First-principles data

KTlCdBr6 [P312]; r2SCAN+rVV10 shifted to the HSE06 gap; static index of refraction (electronic only) 1.95; high-frequency dielectric constant 3.79; optical constant n at 589 nm 2.05; birefringence in the long-wavelength limit 0.027; birefringence at 589 nm 0.039; energy at which direct absorption first reaches 1 per micrometre 2.75 eV
MgPt4 [I4/m]; r2SCAN meta-GGA; 5d orbital population per Pt atom (occupied states) 9.1; band center ε_5d − E_F of occupied Pt states -3.30 eV
Ba2AuGa2 [C2/c]; r2SCAN meta-GGA; density of states at the Fermi level 0.44 per eV per atom
Ca2NiIrSb2 [Ibam]; r2SCAN meta-GGA; 3d orbital population per Ni atom (occupied states) 9.0; band center ε_3d − E_F of occupied Ni states -1.94 eV; 5d orbital population per Ir atom (occupied states) 8.4; band center ε_5d − E_F of occupied Ir states -2.79 eV; 5s orbital population per Sb atom (occupied states) 1.7; band center ε_5s − E_F of occupied Sb states -10.14 eV